[optB88-vdW//rev-vdW-DF2] reaction Al(CH3CH(CH2)CH3)3* → Al(CH3CH(CH2)CH3)2* + CH3CH(CH2)CH3* on Al-terminated θ-CuAl2(001) precovered with 1.6 CH3CH(CH2)CH3 per nm², 1.83 nm² cell (remark: the same calculation in rev-vdW-DF2 missed its lab check on clean surfaces' barriers; counts from the reactant's rearranged layer; the top may be too high, as its layer is in a higher form than the reactant's; no saddle, as the path falls straight to the products): apparent activation energy along the proposed path, relative to the reactant in the gas phase = -1.62 eV
[transition-state theory on rev-vdW-DF2//r2SCAN+rVV10 (no better than guessing on published processes)] bare Mo(110) versus amorphous Si3N4 with 4.3 F and 4.3 NH per nm², initial uptake of MoCl5 with no inhibitor, precursor at 10 Pa (remark: this method missed its lab check on sticking probabilities; first steps on ideal surfaces, not a film's selectivity; one patch of a glass that a learned potential made; the limits are for a further step that takes 1 s or no time; the slab has a lower form; this approach missed its lab check on selectivity; uptake on Mo(110) may be too high): lower limit of log10 of the uptake rate on Mo(110) over that on fluorinated Si3N4 (250 °C) = 1.5, lower limit of log10 of the uptake rate on Mo(110) over that on fluorinated Si3N4 (400 °C) = 2.2, lower limit of log10 of the uptake rate on Mo(110) over that on fluorinated Si3N4 (550 °C) = 2.5, upper limit of log10 of the uptake rate on Mo(110) over that on fluorinated Si3N4 (250 °C) = 4.8, upper limit of log10 of the uptake rate on Mo(110) over that on fluorinated Si3N4 (400 °C) = 4.7, upper limit of log10 of the uptake rate on Mo(110) over that on fluorinated Si3N4 (550 °C) = 4.6
[r2SCAN+rVV10] unsupported (0001) nanosheet of 4 cation layers taken from the wurtzite polymorph of ZnO (P6_3mc), 2×2 cell, with 1 × (O²⁻ added on the positive face and O²⁻ taken off on the negative face) per 36 Å² cell (remark: not checked against measurements; rough, as the bare film leaves this phase): total-energy difference from the pristine slab per charge pair introduced at the surfaces (negative = stabilizing) = 1.650 eV
[HSE06 on r2SCAN geometries] glassy InGaZnO4, O atom (bonded to 2 In, 1 Ga and 1 Zn; 2.89 Å from the defect) at interstitial H (charge -1; as H on metal; nearest metals Ga at 1.8 Å, In at 1.9 Å, Ga at 2.7 Å, Zn at 3.0 Å and In at 3.1 Å) (remark: such values missed their lab check; a learned potential made the glass; usually not the lowest form at this charge): C_Q(¹⁷O) = 3.71 MHz
[r2SCAN ΔSCF on r2SCAN+rVV10 geometries] Ru(0001), with a full layer of H in fcc hollows, Br atom (bonded to Ru of the surface) of reacted Br2 (split into 2 × Br (on Ru)), coverage 0.99 per nm² (remark: not checked against measurements; other products may be lower): Br 3d5/2 core-electron binding energy shift (ΔCEBE) from Br-bound Br in Br2 vapor, vacuum-referenced by adding the adsorbate-free surface's work function = -5.46 eV, initial-state contribution to the Br 3d5/2 core-level shift relative to Br bonded to Br in gas-phase Br2 (work function of the adsorbate-free surface added) = -2.08 eV, screening contribution to the Br 3d5/2 binding energy shift vs. Br bonded to Br in gaseous Br2 (adsorbate-free surface work function added) = -3.38 eV
[TASK] V_O + NH complex near the a-SiO2/a-InGaZnO4 interface, 0.8 Å into the amorphous InGaZnO4 from interface 1 (remark: one site in one model; shallow levels aren't counted; includes a wider rearrangement of the stack): stable charge state q at E_F = E_V (amorphous InGaZnO4) = 2 e, stable charge state with the Fermi level at the conduction band minimum of a-InGaZnO4 = 0.00 e
[transition-state theory on HSE06-D3(BJ)//r2SCAN+rVV10] amorphous SiO2 with 4.1 OH per nm², etch step (*O)SiF3 + HF(g) + NH3(g) → *OH + NH3(g) + SiF4(g) (HF breaking the last Si-O back bond, with NH3 as the proton's relay; once the site has reacted with 2 HF), at a site where one Si atom starts bonded to F at 1.56, F at 1.57, F at 1.57, O at 1.60 Å, 1.45 nm² cell (remark: r2SCAN+rVV10 missed its lab check on barriers; one patch of a glass that a learned potential made; one site of one small amorphous model; the products lie above the transition state; the surface is metastable, as it has a lower form): log10 of the rate constant (s⁻¹) from an intermediate at 25 °C = 6.0, log10 of the rate constant (s⁻¹) from an intermediate at 250 °C = 9.3, log10 of the rate constant (s⁻¹) from an intermediate at 600 °C = 11.0
[rev-vdW-DF2//r2SCAN+rVV10] a-Si3N4 with 4.3 NH2/nm² and 4.3 NH/nm², reaction N-H* + MoO2Br2 → N-MoO2Br* + HBr at a full inhibitor layer of acetylacetone (enol) (bound by Hacac + NH2* → C5H7O2* + NH3; 3.4 per nm²), 1.16 nm² cell (remark: not checked against measurements; its edge-sharing tetrahedra may be unusually reactive; one patch of a glass that a learned potential made; other bonds change too; the slab has a lower form): reaction energy with the products still adsorbed, referenced to the separated reactants = 0.37 eV